According to LAK on r2SCAN geometries, the O atom (of those within 4 Å) whose 1s level changes most at an O vacancy holding one H (charge -1; with two electrons trapped on metals) in amorphous phase of InGaZnO₄ (270 K/ps quench) (remark: such values missed their lab check; a learned potential made the glass; most sites may ionize in a larger cell; some sites aren't minima in HSE06; some sites include a lasting rearrangement of the glass; most sites are probably less stable than at charge +1) has an absolute value of C_Q(¹⁷O), averaged over 26 sites of 3.79 MHz, a 26-site minimum of the magnitude of C_Q = eQV_zz/h for O-17 of 2.09 MHz, a ¹⁷O C_Q magnitude (max of 26 sites) of 5.64 MHz, a spread (1 s.d.) in the absolute value of the nuclear quadrupole coupling constant C_Q of ¹⁷O among 26 sites of 1.00 MHz, a mean abs(C_Q) of ¹⁷O bonded to 1 Ga and 2 Zn (3 sites) of 4.44 MHz and a mean abs(C_Q) of ¹⁷O bonded to 1 In and 2 Ga (4 sites) of 4.01 MHz.
At the HSE06 on r2SCAN geometries level, the O atom (of those within 4 Å) whose 1s level changes most at interstitial H (charge -1) in amorphous In-Ga-Zn oxide (In:Ga:Zn = 1:1:2) (remark: such values missed their lab check; a learned potential made the glass; some sites include a lasting rearrangement of the glass; most sites probably have a lower form) shows a mean abs(C_Q) of ¹⁷O bonded to 1 In and 2 Ga (3 sites) of 5.16 MHz and a mean magnitude of the nuclear quadrupole coupling constant C_Q of ¹⁷O over the 5 sites bonded to 1 In, 1 Ga and 1 Zn of 4.97 MHz.
At the DFT (r2SCAN) level, a hydroxyl's O at interstitial H (charge +1) in amorphous In-Ga mixed oxide with a molar In-to-Ga ratio of 1:5 (remark: such values missed their lab check; a learned potential made the glass; some sites include a lasting rearrangement of the glass) shows a mean abs(C_Q) of ¹⁷O bonded to 1 In and 1 Ga (9 sites) of 5.75 MHz and a mean abs(C_Q) of ¹⁷O bonded to 1 In and 2 Ga (4 sites) of 4.52 MHz.
According to HSE06 on r2SCAN geometries, the O atom (of those within 4 Å) whose 1s level changes most at an O vacancy (charge +2) in amorphous Ga-Zn mixed oxide with a molar Ga-to-Zn ratio of 1:5 (remark: such values missed their lab check; a learned potential made the glass; some sites include a lasting rearrangement of the glass) has an absolute value of C_Q(¹⁷O), averaged over 29 sites of 3.28 MHz, a 29-site minimum of the magnitude of C_Q = eQV_zz/h for O-17 of 0.90 MHz, a ¹⁷O C_Q magnitude (max of 29 sites) of 5.62 MHz, a spread (1 s.d.) in the absolute value of the nuclear quadrupole coupling constant C_Q of ¹⁷O among 29 sites of 1.26 MHz, a mean abs(C_Q) of ¹⁷O bonded to 1 Ga and 2 Zn (5 sites) of 4.80 MHz and a mean abs(C_Q) of ¹⁷O bonded to 1 Ga and 3 Zn (12 sites) of 3.03 MHz.